Simulation summary

| Crystal | Space group | Case | Functional | Remark | Result |
|---|---|---|---|---|---|
| SrMgPtGa$_{2}$ | No. 44 | (100) surface, 8.7-Å-thick slab | r²SCAN | - | near-Fermi-level density of states (DOS, window half-width ≈ 0.2 eV) 0.626 states/eV per atom |
| CsLiTeBr$_{4}$Cl$_{2}$ | No. 5 | - | HSE06 | - | E$_{mix}$ (ref. CsLiTeCl$_{6}$ and CsLiTeBr$_{6}$, both P312) -0.622 meV per atom |
| FePt4Ni3 | I4/mmm | neutral Pt-on-Fe antisite, 32-atom cell, from the pure elements | r2SCAN+rVV10 | doubtful: it includes the strain energy of another functional's geometry | E$_{form}$ 1.02 eV |
| ordered K$_{2.5}$Li$_{0.5}$Sb | No. 166 | - | PBEsol | - | unit-cell edge length a 5.921 angstrom; c 29.02 angstrom; crystal density 2.521 g/cm^3; mean nearest-neighbor separation 3.224 angstrom; average distance between each Sb atom and its closest neighbour 2.631 angstrom |
| ordered PbS$_{0.2}$Se$_{0.8}$ | No. 87 | (110) surface, 13.6-Å-thick slab | PBEsol | - | surface energy 0.35 J/m2 |
| VMnRuCo | No. 216 | Cu$_\text{Mn}$, 1/8 substitution | r²SCAN | - | near-Fermi-level density of states (DOS, window half-width ≈ 0.4 eV) 0.586 states/eV per atom; spin polarization near the Fermi level 38.34 %; maximum local spin moment 3.570 Bohr magnetons |
| SrSbS$_{2}$I | No. 11 | - | SevenNet-0 (machine-learned potential) | - | min. optical phonon freq. at Γ (imag. as negative) -49.00 cm^-1 |
| Mg4PtPdGe2 | - | (11-20) film, about 9 Å thick, with Cd for the outermost Mg | PBEsol | - | mean nearest-neighbor separation 2.622 angstrom; height difference Δz between the highest and lowest atoms 7.259 angstrom; shortest interatomic distance between a substituted site and the remainder of the film 2.815 angstrom |
| In$_{6}$PSb$_{5}$ | No. 12 | (100) surface, 12.9-Å-thick slab | HSE06 | - | calculated energy band gap 0.00 eV |
| Hf$_{3}$Rh$_{3}$Ni$_{2}$B | No. 189 | Ni$_\text{Hf}$ (q = 0), vs. pure elements, 27 atoms/cell | LDA | doubtful: it includes the strain energy of another functional's geometry | E$_{form}$ 2.74 eV |
| Sc$_{2}$Au$_{3}$In | No. 164 | In$_\text{Sc}$ (q = 0) (next to 8 Au, 3 In and 3 Sc), 36-atom simulation cell | HSE06 | - | near-Fermi-level density of states (DOS, window half-width ≈ 0.4 eV) 0.362 states/eV per atom |
| ordered In$_{0.5}$Ga$_{0.5}$S$_{0.75}$Se$_{0.25}$ | No. 8 | - | rev-vdW-DF2 | - | calculated energy band gap 0.73 eV |
| Ca$_{4}$Ni | No. 166 | Zn$_\text{Ni}$, 1/7 substitution | HSE06 | - | substitution energy E$_{sub}$ 0.15 eV |
| MgCd$_{2}$STe$_{2}$ | No. 156 | (11$\bar{2}$0) surface, 11.0-Å-thick slab | LDA | - | electron affinity (EA) 4.19 eV |
| ordered Ge$_{0.4}$Si$_{0.6}$ | No. 80 | B$_\text{Si}$ (next to 1 Ge and 3 Si), 1/24 substitution | SCAN+rVV10 | doubtful: it includes the strain energy of another functional's geometry | substitution energy E$_{sub}$ 0.80 eV |
| ScMnSi | - | (100)-cut slab, ~8 Å thick, indexed on the ordered crystal's axes, outermost Mn replaced by Cr | HSE06 | - | near-Fermi-level density of states (DOS, window half-width ≈ 0.2 eV) 0.462 states/eV per atom; spin polarization near the Fermi level 10.29 %; maximum local spin moment 3.423 Bohr magnetons |